| Crystal | Symmetry | System | measured | Functional | Remark | Electron band mass [mₑ] |
|---|---|---|---|---|---|---|
| C6H4BrNO2 | P-1 | at 1.5 GPa | - | rVV10 | - | 1.24 |
| PbGeSi4N8 | I-4 | +4.5% shear strain between [100] and [001] | - | HSE06 | - | 0.43 |
| ZrGeO₄ | Cm | constrained to the TiGeO₄ lattice | - | PBEsol | doubtful: two programs disagree under PBEsol | 0.62 |
| titanium sulfide TiS₂ | P6₃mc | - | TiS2 (C6, P-3m1): electron mass 1.5 m_e (single crystal, 9e+20 carriers per cm³, 298 K, n-type, Ti-rich) | MVS | - | 0.86 |
| Au₂CdGeS₄ | Pmn2₁ | - | - | PBEsol | - | 0.43 |
| magnesium tin oxide MgSn₂O₃ | C2/m | - | - | r2SCAN+D3(BJ) | doubtful | 0.66 |
| SrCa₃Po₄ | Pm-3m | +1% equibiaxial strain in (110) | - | PBEsol | - | 0.33 |
| PbMg₂Zn₂SeTe₄ | Cm | - | - | optPBE-vdW | - | 0.25 |
| InF3 | R-3c | - | - | PBEsol | - | 0.49 |
| indium gallium oxide InGa₃O₆ | Cm | - | - | PBEsol | - | 0.22 |
| Sr₄SeTe₃ | Cmmm | ε_[100] = +1.2%, uniaxial | - | r2SCAN | doubtful | 0.36 |
| AgC₄N₃ | Ima2 | - | - | MS1 | doubtful | 3.63 |
| barium sulfide BaS | Pm-3m | at p = 3 GPa | - | PBEsol | - | 0.32 |
| Ga2Al4P5As | P3m1 | - | - | r2SCAN+D3(BJ) | - | 0.34 |
| CsAgAu2Se2 | C2/m | +1.6% biaxial strain in the (001) plane, other dimensions held | - | r2SCAN | - | 0.38 |
| baddeleyite-type TiO2 | P21/c | +3% uniaxial strain along [010] | unstrained TiO2 (anatase, I41/amd): electron mass 1 m_e (single crystal) | GLLB-SC | - | 1.87 |
| bismuth selenide BiSe₂ | C2/m | +1.5% equibiaxial strain in (001) | - | r2SCAN+D3(BJ) | - | 0.22 |
| C₂H₁₀N₂O₅ | P2₁2₁2 | +1.6% equibiaxial strain in (100) | - | rVV10 | - | 1.77 |
| beryllium mercury telluride Be₃HgTe₄ | P-43m | - | - | HSE06 | - | 0.17 |
| InAl₅P₂As₄ | P3m1 | at p = 2 GPa | - | MS1 | - | 0.35 |
| potassium sodium lithium arsenide K₈NaLi₃As₄ | Imm2 | - | - | r2SCAN | - | 0.18 |
| Pb₄Cd₂Se₃Te₃ | Cm | - | - | r2SCAN | doubtful | 0.21 |
| nickel chromium tantalum oxide Ni₂CrTaO₆ | R3 | - | - | r2SCAN | doubtful | 3.04 |
| C22H8S6 | P-1 | at 0.5 GPa | - | EV93 | doubtful | 8.74 |
| CaNaAuGeS₄ | C2 | -4.5% equibiaxial strain in (010) | - | PBEsol | - | 0.51 |
| GaSbO₄ | C2/m | - | - | PBEsol | - | 0.22 |
| CTe₂ | Pbcn | at p = 1 GPa | - | r2SCAN+D3(BJ) | - | 0.54 |
| sodium indium phosphide NaInP | P-1 | - | - | LDA | doubtful: the gap is so narrow that the bands may be inverted | 0.28 |
| C₃₂H₃₄N₂O₂S₂ | P-1 | at p = 1.5 GPa | - | r2SCAN+rVV10 | doubtful | 1.93 |
| Al₃Ga₂P₂As₃ | Cm | - | - | HLE17 | - | 0.15 |
| Sr2TeSeV4O16 | C2/m | +1.5% uniaxial strain along [100] | - | r2SCAN | - | 1.12 |
| lutetium tantalum selenide LuTaSe₄ | P2/c | [001], [010] shear strain component = +5.4% | - | HSE06 | - | 1.17 |